Simulation summary

α-cristobalite SiO₂(101) surface with 4.9 single silanol groups per nm², band of the torsion of OH bonded to Hf (one mode per cell) at the reacting site after the step Hf-O-H* + SiMe3(NMe2) → Hf-O-SiMe3* + HNMe2 (earlier: HfCl4 binds at O-H and loses Cl as HCl, then H2O replaces the grafted group's Cl with OH, releasing HCl (three times)), 1.6 nm² per periodic cell / DFT-PBEsol (remark: such values missed their lab check in r2SCAN+rVV10; another conformer than in r2SCAN+rVV10; the product may have lower forms; less sure, as it couples to atoms that were held) / harmonic wavenumber 437 cm-1
hydroxylated bixbyite In₂O₃(111) with 3.4 bridging OH/nm², reaction O-InMe2* + H2O2 → O-InMe(OMe)* + H2O (oxidant's insertion; following O-H* + InMe3 → O-InMe2* + CH4; the grafted In is bonded to one O and one OH of the surface), in-plane supercell area 1.78 nm² / transition-state theory on rev-vdW-DF2//r2SCAN+rVV10 (remark: not checked against measurements; a higher saddle may lie on the way; a lower path may exist; other bonds change too; the barrier may be largely the molecule's release from another site) / log10 of the rate of crossing the barrier in s⁻¹ (from the gas at 1 Torr, per free site, 300 °C) 1.5 / log10 of the rate of crossing the barrier in s⁻¹ (from the gas at 1 Torr, per free site, 400 °C) 1.4 / log10 of the rate constant of crossing the barrier in s⁻¹ (from the adsorbed state, 100 °C) -2.7 / log10 of the rate constant of crossing the barrier in s⁻¹ (from the adsorbed state, 200 °C) 0.5 / log10 of the rate constant of crossing the barrier in s⁻¹ (from the adsorbed state, 300 °C) 2.6 / log10 of the rate constant of crossing the barrier in s⁻¹ (from the adsorbed state, 400 °C) 4.1
clean Ru(0001), surface Ru atom (bonded to H and 9 Ru, and to C of the adsorbate; level with the adsorbate-free surface's top heavy atom; one of 2 alike) beside intact adsorbed Pt(MeCp)Me3, surface coverage 0.99 nm⁻² / r2SCAN ΔSCF on r2SCAN+rVV10 geometries (remark: its lab check passed, but had no case like this; partly dissociated, with a bond stretched by over 18%; at best metastable, as a reacted form is lower) / core-level Ru 3d5/2 binding energy (from the Fermi level, calibrated to one measured line) 279.72 eV / core-level Ru 3d5/2 binding-energy shift (relative to the substrate's own line) -0.27 eV / initial-state part of the Ru 3d5/2 shift (relative to the substrate's own line) -0.24 eV / final-state (screening) part of the Ru 3d5/2 shift (relative to the substrate's own line) -0.03 eV
magnesium oxide, aluminum–hydrogen defect pair (Al(Mg)–Hᵢ), charge +1, spin 1/2, about Cs symmetry, nucleus: O with 1 H at 1.91 Å and 6 Mg at 2.06 to 2.18 Å, 1.91 Å from the atom with the most spin, mean of 2 alike / DD-PBE0 on HSE06 geometries (remark: this charge is never the stable one) / isotropic ¹⁷O hyperfine coupling a -92.5 MHz / axial ¹⁷O hyperfine coupling b (A∥ = a + 2b) -21.3 MHz / quadrupole coupling eQVzz/h of ¹⁷O -0.60 MHz / net spin on the atom (in its Voronoi cell) 0.125 electrons